conversion of surface-bound Al(CH3)3Cl and MoCl4 into surface-bound Al(CH3)2Cl and Mo(CH3)Cl4 on Mo(321)
functional: harmonic transition-state theory on rev-vdW-DF2
remark: this method missed its lab check on barriers; the barrier may be far too high, as the path may not begin at the reactant's lowest pose; only an estimate, as no saddle converged; further bonds break past the saddle
log10 of the forward rate constant in s⁻¹ at 200 °C, per site at unit coverages: -1.1
log10 of the forward rate constant in s⁻¹ at 300 °C, per site at unit coverages: 1.3
log10 of the forward rate constant in s⁻¹ at 400 °C, per site at unit coverages: 3.0
log10(k_rev/s⁻¹) at 300 °C, per site at unit coverages: -0.2

reaction Cu(C2H4)* → Cu* + C2H4* on Al-terminated θ-CuAl2(001)
functional: harmonic transition-state theory on r2SCAN+rVV10//rev-vdW-DF2
remark: the same calculation in rev-vdW-DF2 missed its lab check on barriers
log10(k_1/s⁻¹), forward step, T = 200 °C: 10.4
log10(k_1/s⁻¹), forward step, T = 300 °C: 10.6
log10(k_1/s⁻¹), forward step, T = 400 °C: 10.8

Rh(CH2CHCH)(CO)2* dissociation into Rh(CO)2* and CH2CHCH* on Rh(111)
functional: harmonic transition-state theory on rev-vdW-DF2
remark: this method missed its lab check on barriers; DFT didn't follow the whole path
log10(k_1/s⁻¹), forward step, T = 200 °C: 7.0
log10(k_1/s⁻¹), forward step, T = 300 °C: 8.1
log10(k_1/s⁻¹), forward step, T = 400 °C: 8.9
log10(k_rev/s⁻¹) at 300 °C, per site at unit coverages: 8.7

SiH2* → SiH* + H* on the Si-terminated tetragonal WSi2(112) surface
functional: harmonic transition-state theory on optB88-vdW//rev-vdW-DF2
remark: the same calculation in rev-vdW-DF2 missed its lab check on barriers; the barrier may be too low, as DFT didn't follow the whole path
log10(k_1/s⁻¹), forward step, T = 200 °C: 6.6
log10(k_1/s⁻¹), forward step, T = 300 °C: 7.7
log10(k_1/s⁻¹), forward step, T = 400 °C: 8.4
log10(k_rev/s⁻¹) at 300 °C, per site at unit coverages: 6.2

reaction Co(Cp)* + H* → Co* + CpH* on Si-terminated CoSi2(111)
functional: harmonic transition-state theory on RPBE//rev-vdW-DF2
remark: the saddle is only one stage's, and another may be higher; DFT didn't follow the whole path
log10 of the forward rate constant in s⁻¹ at 200 °C, per site at unit coverages: -9.1
log10 of the forward rate constant in s⁻¹ at 300 °C, per site at unit coverages: -5.3
log10 of the forward rate constant in s⁻¹ at 400 °C, per site at unit coverages: -2.7
log10(k_rev/s⁻¹) at 300 °C, per site at unit coverages: 7.6

the reaction RuH2* + H* → RuH* + H2* on Ru(0001)
functional: harmonic transition-state theory on RPBE//rev-vdW-DF2
log10 of the forward rate constant in s⁻¹ at 200 °C, per site at unit coverages: 4.4
log10 of the forward rate constant in s⁻¹ at 300 °C, per site at unit coverages: 6.2
log10 of the forward rate constant in s⁻¹ at 400 °C, per site at unit coverages: 7.5
log10(k_rev/s⁻¹) at 300 °C, per site at unit coverages: 10.3

reaction Ru(chd)(CO)* → Ru(CO)* + chd* on Al-terminated RuAl(100), chd: 1,3-cyclohexadiene
functional: harmonic transition-state theory on optB88-vdW//rev-vdW-DF2
remark: the same calculation in rev-vdW-DF2 missed its lab check on barriers; only an estimate, as no saddle converged
log10(k_1/s⁻¹), forward step, T = 200 °C: -2.6
log10(k_1/s⁻¹), forward step, T = 300 °C: 0.4
log10(k_1/s⁻¹), forward step, T = 400 °C: 2.5
log10(k_rev/s⁻¹) at 300 °C, per site at unit coverages: 4.0

bond-breaking step that turns adsorbed AlClI3 into adsorbed AlI3 plus chlorine adatom on Al/Rh-terminated RhAl(110)
functional: harmonic transition-state theory on optB88-vdW//rev-vdW-DF2
remark: the same calculation in rev-vdW-DF2 missed its lab check on barriers; only an estimate, as no saddle converged; further bonds break past the saddle
log10(k_1/s⁻¹), forward step, T = 200 °C: 6.7
log10(k_1/s⁻¹), forward step, T = 300 °C: 7.8
log10(k_1/s⁻¹), forward step, T = 400 °C: 8.6
log10(k_rev/s⁻¹) at 300 °C, per site at unit coverages: 4.6

surface reaction OH(ads) → H(ads) + O(ads) on Al-terminated Al3Ti(110)
functional: harmonic transition-state theory on rev-vdW-DF2
remark: this method missed its lab check on barriers
log10(k_1/s⁻¹), forward step, T = 200 °C: 8.6
log10(k_1/s⁻¹), forward step, T = 300 °C: 9.3
log10(k_1/s⁻¹), forward step, T = 400 °C: 9.9
log10(k_rev/s⁻¹) at 300 °C, per site at unit coverages: 2.5

elementary step SiH4(ads) + I(ads) → SiH3(ads) + HI(ads) on the Si-terminated (10-12) surface of NbSi2
functional: harmonic transition-state theory on r2SCAN+rVV10//rev-vdW-DF2
remark: the same calculation in rev-vdW-DF2 missed its lab check on barriers; a lower path, on which other bonds change too, may exist
log10 of the forward rate constant in s⁻¹ at 200 °C, per site at unit coverages: -4.7
log10 of the forward rate constant in s⁻¹ at 300 °C, per site at unit coverages: -1.5
log10 of the forward rate constant in s⁻¹ at 400 °C, per site at unit coverages: 0.8
log10(k_rev/s⁻¹) at 300 °C, per site at unit coverages: 9.3

CH3CH2CH* → CH3CH2C* + H* on the Si-terminated Mo3Si(110) surface
functional: harmonic transition-state theory on RPBE//rev-vdW-DF2
log10(k_1/s⁻¹), forward step, T = 200 °C: 8.9
log10(k_1/s⁻¹), forward step, T = 300 °C: 9.6
log10(k_1/s⁻¹), forward step, T = 400 °C: 10.1
log10(k_rev/s⁻¹) at 300 °C, per site at unit coverages: 12.0

SiHI3(ads) → SiI3(ads) + H(ads) on Ni-terminated δ-Ni2Si(100) (axes b < a < c)
functional: harmonic transition-state theory on r2SCAN+rVV10//rev-vdW-DF2
remark: the same calculation in rev-vdW-DF2 missed its lab check on barriers; it probably has a faster way to split
log10(k_1/s⁻¹), forward step, T = 200 °C: 12.9
log10(k_1/s⁻¹), forward step, T = 300 °C: 12.9
log10(k_1/s⁻¹), forward step, T = 400 °C: 13.0
log10(k_rev/s⁻¹) at 300 °C, per site at unit coverages: 6.5
log10 of the reactive sticking probability at 300 °C: 0.0

H loss from NH2* to give NH* and H* on the Si-terminated (210) facet of TiSi (axis convention b < c < a)
functional: harmonic transition-state theory on RPBE//rev-vdW-DF2
log10(k_1/s⁻¹), forward step, T = 200 °C: 3.5
log10(k_1/s⁻¹), forward step, T = 300 °C: 5.2
log10(k_1/s⁻¹), forward step, T = 400 °C: 6.4
log10(k_rev/s⁻¹) at 300 °C, per site at unit coverages: 2.1

reaction TiCpCl2* + AlH(CH3)2Cl* → Ti(CH3)CpCl2* + AlH(CH3)Cl* on Al-terminated γ-TiAl(110)
functional: harmonic transition-state theory on RPBE//rev-vdW-DF2
remark: may include the slab's own magnetism; a bond is so stretched that an adsorbate may be little more than its pieces; the barrier may be far too high, as the path may not begin at the reactant's lowest pose; only an estimate, as no saddle converged; further bonds break past the saddle
log10 of the forward rate constant in s⁻¹ at 200 °C, per site at unit coverages: -6.0
log10 of the forward rate constant in s⁻¹ at 300 °C, per site at unit coverages: -2.9
log10 of the forward rate constant in s⁻¹ at 400 °C, per site at unit coverages: -0.7

bond-breaking step that turns adsorbed CH3CH(CH3)NC(CH2)NCH(CH3)CH3 into adsorbed CH3CH(CH3)NC(CH2)NC(CH3)CH3 plus hydrogen adatom on Ni/Si-terminated NiSi(111)
functional: harmonic transition-state theory on RPBE//rev-vdW-DF2
remark: the barrier may be too low, as DFT didn't follow the whole path
log10(k_1/s⁻¹), forward step, T = 200 °C: -1.0
log10(k_1/s⁻¹), forward step, T = 300 °C: 1.4
log10(k_1/s⁻¹), forward step, T = 400 °C: 3.0
log10(k_rev/s⁻¹) at 300 °C, per site at unit coverages: 3.7

Ti(HCl)(NH)Cl* formation from Ti(NH2)Cl2* on N/Ti-terminated TiN(100)
functional: harmonic transition-state theory on RPBE//rev-vdW-DF2
log10(k_1/s⁻¹), forward step, T = 200 °C: -9.6
log10(k_1/s⁻¹), forward step, T = 300 °C: -5.5
log10(k_1/s⁻¹), forward step, T = 400 °C: -2.5
base-10 logarithm of the reverse reaction rate constant in s⁻¹ at 300 °C: 12.1